Task: estimate the transition-state theory with Eckart tunneling on PBE0-D3(BJ)//ωB97X-D3(BJ) result for the gas-phase formation of Hf(OH)3Cl and HCl from Hf(OH)2Cl2 and H2O by protonolysis (remark: the same calculation in ωB97M-V missed its lab check on rates).
Answer: log10 of the rate constant in cm³ molecule⁻¹ s⁻¹ (100 °C, high-pressure limit) -16.4, log10 of the rate constant in cm³ molecule⁻¹ s⁻¹ (200 °C, high-pressure limit) -15.7, log10 of the rate constant in cm³ molecule⁻¹ s⁻¹ (300 °C, high-pressure limit) -15.2 and log10 of the rate constant in cm³ molecule⁻¹ s⁻¹ (400 °C, high-pressure limit) -14.8

Q: What does r2SCAN-D4//ωB97X-D3(BJ) give for the gas-phase reaction Mo(N(CH3)2)4 + Si(NH2)4 → Mo(N(CH3)2)3(NH2) + Si(NH2)3(N(CH3)2) (second reactant: a molecular model of an amino group; surface modeled: silicon nitride) (remark: not checked against measurements)?
A: The reaction enthalpy at 298 K is 26.2 kJ/mol.

Task: estimate the PBEsol ΔSCF on r2SCAN+rVV10 geometries result for a C atom (bonded to 3 H and O; one of 4 alike) of intact adsorbed Zr(OMe)4 on hydroxyl-terminated α-Al2O3(0001) at a bridging OH coverage of 15.3 nm⁻² (surface coverage 0.73 nm⁻²) (remark: its lab check passed, but had no case like this).
Answer: core-level C 1s binding energy (from the vacuum level of the adsorbate-free surface, calibrated to one measured line) 290.10 eV

Q: What does RPBE//rev-vdW-DF2 give for the elementary step *SiHBr3 → *SiHBr2 + *Br on the Si/Ti-terminated (131) facet of TiSi2 (C54 structure, a < b < c) (remark: not checked against measurements)?
A: The reaction energy (each species adsorbed separately) is -2.06 eV.